Computed values

Q: What does DFT-r2SCAN give for Ca3Ni2Sn3 (C2/m)?
A: The elastic constant (C44) is 24.4 GPa, the elastic constant (C55) is 16.9 GPa, the elastic constant (C66) is 41.7 GPa, the elastic constant (C15) is 1.4 GPa, the elastic constant (C25) is -2.5 GPa and the elastic constant (C35) is -1.1 GPa.

Task: estimate the DFT-r2SCAN result for Ti3NiIr2GaAl2 (Amm2).
Answer: elastic constant (C11) 278 GPa, elastic constant (C12) 125 GPa, elastic constant (C13) 118 GPa, elastic constant (C22) 314 GPa, elastic constant (C23) 142 GPa and elastic constant (C33) 314 GPa